Compound & Space group & System & Method & Remark & Overall reaction energy per atom removed [eV] \\
\hline
bare amorphous Al2O3 & - & reaction Al* + 3 Hacac(g) → Al vacancy holding 3 H + Al(acac)3(g) at a top Al atom (originally bonded to 3 O), 1.11 nm² cell & ωB97M-V//r2SCAN+rVV10 & r2SCAN+rVV10 missed its lab check on which materials etch; one patch of a glass that a learned potential made & -3.93 \\
bulk SnF4 crystal & I4/mmm & etch reaction SnF4(s) + 3 CH3SH(g) → SnF(SCH3)3(g) + 3 HF(g) & RPBE//r2SCAN+rVV10 & only r2SCAN+rVV10 has a lab check's verdict & -0.14 \\
α-AlF3 (01-12) surface with one additional AlF3 unit on it & - & reaction Al* + 3 F* + 3 H2(g) → AlH3(g) + 3 HF(g) at the added Al atom (originally bonded to 5 F), lateral cell area of 1.92 nm² & ωB97M-V//r2SCAN+rVV10 & r2SCAN+rVV10 missed its lab check on which materials etch & 8.37 \\
surface-fluorinated β-Ga2O3(010), 11.6 F nm⁻² & - & reaction Ga* + 3 F* + H(Me2amd)(g) → Ga vacancy + GaF2(Me2amd)(g) + HF(g) (Me2amd = N,N'-dimethylacetamidinate) at a top Ga atom (originally bonded to 3 F and 2 O), lateral cell area of 1.37 nm² & r2SCAN+rVV10 & this method missed its lab check on which materials etch; the surface is metastable, as it has a lower form & 4.23 \\
(010)-oriented YF3 surface & - & reaction Y* + 3 F* + Hhfac(g) → Y vacancy + YF2(hfac)(g) + HF(g) at a top Y atom (originally bonded to 8 F), lateral cell area of 1.66 nm² & HSE06-D3(BJ)//r2SCAN+rVV10 & r2SCAN+rVV10 missed its lab check on which materials etch & 5.14 \\
fluorinated (10-10)-oriented wurtzite ZnO, fluorine areal density 11.9×10¹⁴ cm⁻² & - & reaction Zn* + 2 F* + 2 Al(CH3)3(g) → Zn vacancy + Zn(CH3)2(g) + 2 AlF(CH3)2(g) at a top Zn atom (originally bonded to 4 F and 1 O), lateral cell area of 1.34 nm² & HSE06-D3(BJ)//r2SCAN+rVV10 & r2SCAN+rVV10 missed its lab check on which materials etch; the surface is metastable, as it has a lower form & 0.14 \\
bulk Co & P63/mmc & etch reaction Co(s) + CH3COOH(g) → Co(CH3COO)(g) + 0.5 H2(g) & RPBE//r2SCAN+rVV10 & only r2SCAN+rVV10 has a lab check's verdict; its electronic state is in doubt & 3.33 \\
(100)-oriented LiF surface & - & reaction Li* + F* + H(Me2amd)(g) → Li vacancy + Li(Me2amd)(g) + HF(g) (Me2amd = N,N'-dimethylacetamidinate) at a top Li atom (originally bonded to 5 F), lateral cell area of 1.18 nm² & RPBE//r2SCAN+rVV10 & r2SCAN+rVV10 missed its lab check on which materials etch & 3.72 \\
β-ZrF4(100) surface & - & reaction Zr* + 4 F* + 2 HNMe2(g) → Zr vacancy + ZrF2(NMe2)2(g) + 2 HF(g) at a top Zr atom (originally bonded to 6 F), lateral cell area of 1.54 nm² & r2SCAN+rVV10 & this method missed its lab check on which materials etch & 5.77 \\
bulk ZnF2 crystal & P42/mnm & etch reaction ZnF2(s) + HBr(g) → ZnFBr(g) + HF(g) & rev-vdW-DF2//r2SCAN+rVV10 & only r2SCAN+rVV10 has a lab check's verdict & 1.39 \\
non-crystalline HfO2 with 6.7 F atoms per square nanometre & - & reaction Hf* + 4 F* + 3 HI(g) → Hf vacancy + HfFI3(g) + 3 HF(g) at a top Hf atom (originally bonded to 5 F and 1 O), lateral cell area of 1.19 nm² & ωB97M-V//r2SCAN+rVV10 & r2SCAN+rVV10 missed its lab check on which materials etch; one patch of a glass that a learned potential made; the surface is metastable, as it has a lower form & 5.50 \\
amorphous HfOF2 model & - & reaction Hf* + 4 F* + SiCl4(g) → Hf vacancy + HfF3Cl(g) + SiFCl3(g) at a top Hf atom (originally bonded to 6 F), lateral cell area of 1.39 nm² & ωB97M-V//r2SCAN+rVV10 & r2SCAN+rVV10 missed its lab check on which materials etch; one site of one small amorphous model & 2.72 \\
(111)-oriented CaF2 surface & - & reaction Ca* + 2 F* + 2 NH3(g) → Ca vacancy + CaF2(NH3)2(g) at a top Ca atom (originally bonded to 7 F), lateral cell area of 1.52 nm² & RPBE//r2SCAN+rVV10 & not checked against measurements & 3.30 \\
amorphous HfF4 & - & reaction Hf* + 4 F* + 3 SiCl4(g) → Hf vacancy + HfFCl3(g) + 3 SiFCl3(g) at a top Hf atom (originally bonded to 6 F), 1.39 nm² cell & rev-vdW-DF2//r2SCAN+rVV10 & r2SCAN+rVV10 missed its lab check on which materials etch; one site of one small amorphous model & 1.42 \\
(10-14)-oriented NiCl2 surface & - & reaction Ni* + 2 Cl* + 2 pyridine(g) → Ni vacancy + NiCl2(py)2(g) (py = pyridine) at a top Ni atom (originally bonded to 5 Cl), lateral cell area of 1.44 nm² & r2SCAN+rVV10 & not checked against measurements; a structure isn't fully relaxed; another spin state is close in energy & 0.70 \\
fluorinated m-ZrO2(-111) with 18.0 F/nm² & - & reaction Zr* + 4 F* + 2 CH3OH(g) → Zr vacancy + ZrF2(OCH3)2(g) + 2 HF(g) at a top Zr atom (originally bonded to already come out onto the surface, 6.4 Å from its site, and has 6 F), rebuilt surface, 1.33 nm² simulation cell & RPBE//r2SCAN+rVV10 & r2SCAN+rVV10 missed its lab check on which materials etch; the surface has many rebuilt forms, and lower ones may exist; the surface is metastable, as it has a lower form & 1.82 \\
(01-12)-oriented InF3 surface & - & reaction In* + 3 F* + 2 C2H6(g) → In vacancy + InF(C2H5)2(g) + 2 HF(g) at a top In atom (originally bonded to 6 F), lateral cell area of 1.17 nm² & ωB97M-V//r2SCAN+rVV10 & r2SCAN+rVV10 missed its lab check on which materials etch & 6.23 \\
bulk ZnCl2 & Pna21 & etch reaction ZnCl2(s) + CO(g) → ZnCl2(CO)(g) & r2SCAN+rVV10 & - & 1.39 \\
fivefold site of GaF3(01-12) & - & reaction Ga* + 3 F* + 2 Hhfac(g) → Ga vacancy + GaF(hfac)2(g) + 2 HF(g) at a top Ga atom (originally bonded to 5 F), lateral cell area of 2.01 nm² & rev-vdW-DF2//r2SCAN+rVV10 & r2SCAN+rVV10 missed its lab check on which materials etch & 2.95 \\
β-ZrF4(-111) & - & reaction Zr* + 4 F* + 3 Sn(acac)2(g) → Zr vacancy + ZrF(acac)3(g) + 3 SnF(acac)(g) at a top Zr atom (originally bonded to 6 F), 1.80 nm² cell & rev-vdW-DF2//r2SCAN+rVV10 & r2SCAN+rVV10 missed its lab check on which materials etch & 1.33 \\
bulk Cu & Fm-3m & etch reaction Cu(s) + H(Me2amd)(g) → Cu(Me2amd)(g) + 0.5 H2(g) (Me2amd = N,N'-dimethylacetamidinate) & rev-vdW-DF2//r2SCAN+rVV10 & only r2SCAN+rVV10 has a lab check's verdict & 2.96 \\
six-coordinated surface site of ScF3(100) & - & reaction Sc* + 3 F* + SiCl4(g) → Sc vacancy + ScF2Cl(g) + SiFCl3(g) at a top Sc atom (originally bonded to 6 F), lateral cell area of 1.62 nm² & HSE06-D3(BJ)//r2SCAN+rVV10 & r2SCAN+rVV10 missed its lab check on which materials etch; includes a rearrangement of the surface; the vacancy's form may be peculiar to r2SCAN+rVV10 & 4.69 \\
bulk MgCl2 crystal & R-3m & etch reaction MgCl2(s) + 2 THF(g) → MgCl2(THF)2(g) & r2SCAN+rVV10 & - & 0.20 \\
(10-14)-oriented CoCl2 surface & - & reaction Co* + 2 Cl* + 2 CH4(g) → Co vacancy + Co(CH3)2(g) + 2 HCl(g) at a top Co atom (originally bonded to 5 Cl), lateral cell area of 1.49 nm² & RPBE//r2SCAN+rVV10 & r2SCAN+rVV10 missed its lab check on which materials etch & 4.70 \\